Calculated properties

| Compound | Symmetry | Theory | Result |
|---|---|---|---|
| Ru₃B | P-3m1, No. 164 | r²SCAN | volumetric mass density 11.01 g/cm3; formation energy ΔEcp relative to the most competing phases 67 meV per atom; cohesive energy per atom 6.38 eV/atom; total DOS at the Fermi energy 0.60 per eV per atom |
| AlReO₅ | P-43m, No. 215 | GGA-PBEsol | volumetric mass density 3.99 g/cm3; formation energy ΔEcp relative to the most competing phases 172 meV per atom |
| LiNi16IrO18 | P312 | r²SCAN+U | volumetric mass density 7.15 g/cm3; formation energy ΔEcp relative to the most competing phases 33 meV per atom |
| KLi₂P | Pmmn, No. 59 | r²SCAN | volumetric mass density 1.61 g/cm3; formation energy ΔEcp relative to the most competing phases -14 meV per atom; cohesive energy per atom 2.51 eV/atom |